Computed values

## Hf2TiZrN4 (space group P2/m)
PBEsol results
Debye temperature derived from elastic moduli: 601.5 K

## Ni<sub>5</sub>V (space group C2/m)
PBEsol results
Debye temperature derived from elastic moduli: 519.7 K

## Y<sub>4</sub>Te<sub>3</sub>Se<sub>4</sub> (space group C2/m)
PBEsol results
Debye temperature derived from elastic moduli: 229.6 K

## ordered Hf<sub>0.25</sub>Zr<sub>0.5</sub>Ti<sub>0.25</sub>N (space group Pmmm)
PBEsol results
Debye temperature derived from elastic moduli: 651.5 K

## TaTi<sub>2</sub>C<sub>2</sub> (space group C2/c)
PBEsol results
Debye temperature derived from elastic moduli: 584.2 K

## SnSc<sub>2</sub>N<sub>3</sub> (space group Immm)
HSE06 results
Debye temperature derived from elastic moduli: 604.1 K

## Mg2HgZnS4 (space group P3m1)
PBEsol results
Debye temperature derived from elastic moduli: 258.4 K

## Pt<sub>2</sub>Cs<sub>3</sub>FrH<sub>4</sub> (space group Amm2)
PET-MAD-S 1.6 (machine-learned potential) results
Debye temperature derived from elastic moduli: 101.3 K

## ordered CaHf<sub>0.5</sub>Zr<sub>0.5</sub>As<sub>2</sub> (space group P2/m)
PBEsol results
Debye temperature derived from elastic moduli: 333.8 K

## NbCaO<sub>3</sub> (space group Imma)
MACE-MPA-0 (machine-learned potential) results
Debye temperature derived from elastic moduli: 540.3 K

## In<sub>3</sub>P<sub>2</sub>As (space group Pmm2)
PET-OMAD-S (machine-learned potential) results
Debye temperature derived from elastic moduli: 268.5 K

## ordered BeCd<sub>0.5</sub>Zn<sub>1.5</sub>Te<sub>3</sub> (space group P3m1)
PBEsol results
Debye temperature derived from elastic moduli: 232.4 K

## Zn<sub>4</sub>W<sub>2</sub>TiSc<sub>5</sub> (space group I4mm)
PET-OMat-S (machine-learned potential) results
Debye temperature derived from elastic moduli: 280.6 K

## MgSrBa<sub>2</sub> (space group P4/mmm)
PBEsol results
Debye temperature derived from elastic moduli: 141.9 K

## MgGeSe<sub>2</sub> (space group P-3m1)
optB88-vdW results
Debye temperature derived from elastic moduli: 315.7 K

## GaAlBSb3 (space group C2221)
PET-MAD-S 1.6 (machine-learned potential) results
Debye temperature derived from elastic moduli: 323.1 K

## ordered LiGa<sub>0.5</sub>Al<sub>0.5</sub>SeS (space group C2)
PBEsol results
Debye temperature derived from elastic moduli: 292.1 K

## NbVFe (space group Imma)
HSE06 results
Debye temperature derived from elastic moduli: 434.8 K

## anti-CdI2-type Ti<sub>2</sub>O
PBEsol results
Debye temperature derived from elastic moduli: 673.0 K

## ordered Ba<sub>0.5</sub>Ca<sub>0.5</sub>Ge<sub>2</sub>O<sub>5</sub> (space group P1)
SevenNet-l3i5+D3(BJ) (machine-learned potential) results
Debye temperature derived from elastic moduli: 432.0 K

## VWSi<sub>2</sub> (space group P4mm)
PBEsol results
Debye temperature derived from elastic moduli: 538.8 K

## NbTa<sub>2</sub>GeSi<sub>5</sub> (space group C2)
PBEsol results
Debye temperature derived from elastic moduli: 558.3 K

## ordered Al<sub>0.8</sub>Ga<sub>0.2</sub>N (space group R-3m)
HSE06 results
Debye temperature derived from elastic moduli: 1082 K

## LiSb<sub>3</sub>O<sub>4</sub>I<sub>2</sub> (space group Amm2)
PBEsol results
Debye temperature derived from elastic moduli: 270.8 K